Simulation summary

- MoCo₆Al (space group No. 187), neutral molybdenum on the cobalt site (site 2 of 2), supercell size: 24 atoms: PBEsol N(E) within ~0.4 eV of E_F 1.273 states/eV per atom, spin polarization near the Fermi level -4.64 %, M_tot per cell 4.42 Bohr magnetons, largest atomic spin magnetic moment 0.685 Bohr magnetons
- YSeF (space group No. 194), arsenic substituting for selenium, substituted fraction x = 1/8: r2SCAN (remark: doubtful: the moment doesn't fit the electron count, so bands are partly filled on this k-mesh) M_tot per cell 0.778 Bohr magnetons, largest atomic spin magnetic moment 0.413 Bohr magnetons